1. monoclinic Cs2SiTe2S in No. 12: HSE06 calculated minimum vertical gap between the valence and conduction bands 2.84 eV, calculated fundamental gap including spin–orbit effects 2.71 eV, calculated Eg^dir (with SOC) 2.71 eV
2. Mo3N2Cl11 in Pca21: HSE06 calculated minimum vertical gap between the valence and conduction bands 1.47 eV
3. monoclinic NaYC2O6 in No. 15: HSE06 calculated minimum vertical gap between the valence and conduction bands 6.07 eV, calculated fundamental gap including spin–orbit effects 6.07 eV
4. RaCa2As2 in P-3m1: HSE06 calculated minimum vertical gap between the valence and conduction bands 2.19 eV, calculated fundamental gap including spin–orbit effects 2.03 eV, calculated Eg^dir (with SOC) 2.17 eV
5. SrSbF5 in Pbcm: GW (G0W0 from r²SCAN) calculated minimum vertical gap between the valence and conduction bands 8.37 eV, renormalisation factor Z at the valence-band maximum 0.82, Z_CBM 0.87, calculated fundamental gap including spin–orbit effects 8.05 eV, calculated Eg^dir (with SOC) 8.32 eV
6. monoclinic AgK3F7 in No. 8: HSE06 calculated minimum vertical gap between the valence and conduction bands 2.09 eV
7. La2PdRhO6 in C2/m: HSE06 calculated minimum vertical gap between the valence and conduction bands 1.81 eV
8. rhombohedral Mn3CuO8 in No. 166: HSE06 calculated minimum vertical gap between the valence and conduction bands 1.08 eV
9. monoclinic Ir2Mg3H12 in No. 8: HSE06 calculated minimum vertical gap between the valence and conduction bands 4.51 eV, calculated fundamental gap including spin–orbit effects 4.34 eV, calculated Eg^dir (with SOC) 4.43 eV
10. monoclinic TcNaH2Cl8 in No. 12: HSE06 calculated minimum vertical gap between the valence and conduction bands 0.59 eV
11. trigonal Fr3CmSb2O6 in No. 164: HSE06 calculated minimum vertical gap between the valence and conduction bands 3.73 eV, calculated fundamental gap including spin–orbit effects 3.29 eV
12. rhombohedral MnSrRb2I6 in No. 148: HSE06 calculated minimum vertical gap between the valence and conduction bands 4.39 eV, calculated fundamental gap including spin–orbit effects 4.17 eV
13. monoclinic PaNaRb2Te4 in No. 10: r²SCAN+rVV10 calculated minimum vertical gap between the valence and conduction bands 1.07 eV, calculated fundamental gap including spin–orbit effects 0.68 eV
14. monoclinic W2Sr3O9 in No. 15: GW (G0W0 from r²SCAN) calculated minimum vertical gap between the valence and conduction bands 4.78 eV, renormalisation factor Z at the valence-band maximum 0.75, Z_CBM 0.80, calculated fundamental gap including spin–orbit effects 4.70 eV, calculated Eg^dir (with SOC) 4.70 eV
15. orthorhombic AuLaSrSeS2 in No. 63: HSE06 calculated minimum vertical gap between the valence and conduction bands 2.43 eV, calculated fundamental gap including spin–orbit effects 2.38 eV, calculated Eg^dir (with SOC) 2.38 eV
16. trigonal PuCrAcO6 in No. 163: HSE06 calculated minimum vertical gap between the valence and conduction bands 1.98 eV
17. tetragonal UBiK2O6 in No. 83: HSE06 calculated minimum vertical gap between the valence and conduction bands 2.00 eV, calculated fundamental gap including spin–orbit effects 1.86 eV, calculated Eg^dir (with SOC) 1.91 eV
18. trigonal K2Rb3CsAs2 in No. 156: HSE06 calculated minimum vertical gap between the valence and conduction bands 0.72 eV, calculated fundamental gap including spin–orbit effects 0.55 eV
19. monoclinic NpGaNaO5 in No. 15: HSE06 calculated minimum vertical gap between the valence and conduction bands 3.66 eV
20. tetragonal SnMnAg2S4 in No. 82: HSE06 calculated minimum vertical gap between the valence and conduction bands 1.80 eV, calculated fundamental gap including spin–orbit effects 1.79 eV [lab value: SnMnAg2S4 (monoclinic): band gap = 2.0 eV]
21. cubic Ga2In6PtO8 in No. 225: HSE06 calculated minimum vertical gap between the valence and conduction bands 1.63 eV, calculated fundamental gap including spin–orbit effects 1.47 eV, calculated Eg^dir (with SOC) 1.52 eV
22. rhombohedral SnMgBi2O6 in No. 146: HSE06 calculated minimum vertical gap between the valence and conduction bands 4.48 eV, calculated fundamental gap including spin–orbit effects 3.80 eV, calculated Eg^dir (with SOC) 4.02 eV
23. CdThMo3O12 in P63/m: HSE06 calculated minimum vertical gap between the valence and conduction bands 5.26 eV, calculated fundamental gap including spin–orbit effects 5.20 eV, calculated Eg^dir (with SOC) 5.25 eV
24. monoclinic InBiSeS2 in No. 11: HSE06 calculated minimum vertical gap between the valence and conduction bands 1.93 eV, calculated fundamental gap including spin–orbit effects 1.35 eV, calculated Eg^dir (with SOC) 1.41 eV